Calculated properties

formula, symmetry, theory, remark, result
C₂₆H₃₂N₈O₆S₂, P1̄, r2SCAN+rVV10, -, theoretical lowest direct bandgap 2.82 eV
NH₄GdP₄O₁₂, C2/c, HSE, -, theoretical lowest direct bandgap 7.52 eV
CuV2O6, P-1, HSE, -, theoretical lowest direct bandgap 3.73 eV
RhKRb₂F₆, Fm3̄m, HSE, -, theoretical lowest direct bandgap 4.72 eV; bandgap calculated with spin–orbit coupling (SOC) 4.61 eV; theoretical E_g^dir (with SOC) 4.61 eV
ordered Hg₀.₅Cd₀.₅S, Pna2₁, HSE, -, theoretical lowest direct bandgap 1.32 eV; bandgap calculated with spin–orbit coupling (SOC) 1.31 eV; theoretical E_g^dir (with SOC) 1.31 eV
C₂₀H₁₄F₂O₃, P1̄, HSE, -, theoretical lowest direct bandgap 3.96 eV; bandgap calculated with spin–orbit coupling (SOC) 3.95 eV
CdTmTlCl₆, P3̄1c, HSE, 4f levels left out, theoretical lowest direct bandgap 4.72 eV; bandgap calculated with spin–orbit coupling (SOC) 4.67 eV; theoretical E_g^dir (with SOC) 4.67 eV
Cs2SrV2O7, C2/c, HSE, -, theoretical lowest direct bandgap 5.23 eV; bandgap calculated with spin–orbit coupling (SOC) 5.14 eV
Li7MnN4, P42/nmc, r²SCAN, -, theoretical lowest direct bandgap 1.33 eV
Cu₅PS₄Cl₂, Amm2, HSE, -, theoretical lowest direct bandgap 2.67 eV; bandgap calculated with spin–orbit coupling (SOC) 2.60 eV
AmCs₂Cl₄, I4/mmm, HSE, -, theoretical lowest direct bandgap 2.05 eV
InCd₂BiO₆, R3, r²SCAN, -, theoretical lowest direct bandgap 0.75 eV; bandgap calculated with spin–orbit coupling (SOC) 0.73 eV
WFeNdNaO₆, P2₁, HSE, 4f levels left out, theoretical lowest direct bandgap 2.49 eV; bandgap calculated with spin–orbit coupling (SOC) 2.31 eV
Tl2HgPdF6, Fm-3m, r²SCAN, -, theoretical lowest direct bandgap 1.20 eV; bandgap calculated with spin–orbit coupling (SOC) 0.67 eV
(NH₄)₂Co[B₆O₇(OH)₆]₂·4H₂O, P1̄, r2SCAN+U+rVV10, -, theoretical lowest direct bandgap 4.02 eV
Mn₈Ba₈O₂₁, Pm, HSE, -, theoretical lowest direct bandgap 2.52 eV